Simulation summary

Calculations on rhombohedral Sn2Si3C2Ge3 (space group R3m) (-2.4% equibiaxial strain in (0001)) with PBEsol yield a lattice constant a of 3.651 Å, a lattice constant c of 47.92 Å, a density of 5.075 g/cm³, a mean distance to the nearest neighbour of 2.183 Å, a shortest distance from Sn to its first shell of neighbours of 2.171 Å and a longest distance from Sn to its first shell of neighbours of 2.231 Å. Calculations on rhombohedral Mn3FeSi4 (space group R3) with PBE yield a lattice constant a of 6.370 Å, a lattice constant c of 7.766 Å, a density of 6.079 g/cm³, a mean distance to the nearest neighbour of 2.276 Å, a shortest distance from Fe to its first shell of neighbours of 2.262 Å and a longest distance from Fe to its first shell of neighbours of 2.767 Å.